First-principles data

Task: estimate the HSE06 result for strontium titanium oxide (SrTiO3) [No. 161].
Answer: net magnetic moment 0.0 μB per atom